DFT results

Within DD-r²SCANH with spin-orbit coupling, LiIn2AsSe2 (I-4m2) is found to have an excess of the least direct gap over the band gap by DD-r2SCANH of 0.00 eV.
Within r²SCAN+rVV10, a (10-11)-oriented SrMg$_2$Se$_3$ surface (P-3m1) is found to have a surface energy of 0.60 J/m².
LaTmP2S2 (Pnma) (against: TiO2) was studied in G₀W₀@r²SCAN (remark: 4f levels left out), where its computed band gap by G0W0 equals 1.02 eV.
Within r2SCAN meta-GGA, Zr$_4$Au$_2$C$_3$ (P-3m1) is found to have a density of 9.45 g/cm³, an energy above competing phases of 61 meV/atom, a cohesive energy of 6.65 eV/atom and a states at Fermi level of 0.31 per eV per atom.
Within r²SCAN+rVV10, Sr3CuP2 (P3m1) is found to have a density of 3.52 g/cm³, an energy above competing phases of 155 meV/atom, a cohesive energy of 3.75 eV/atom and a states at Fermi level of 0.22 per eV per atom.
The (100) surface of spinel LiTi2O4 (Fd-3m) was studied in r2SCAN meta-GGA, where its surface energy equals 1.12 J/m².
A neutral Bi-site vacancy (VBi) in SrBi$_2$Se$_4$ (Pnma) (Bi-rich limit) was studied in r²SCAN+rVV10, where its formation energy equals 3.13 eV.
Within r2SCAN meta-GGA, Cr$_9$S$_{14}$ (P6/m) is found to have a shear modulus of 23 GPa and a Young's modulus of 56 GPa.